DFT results

* Sn₂Ga₂O₅ (space group #5): r2SCAN+rVV10 net magnetic moment 0.00 μB per atom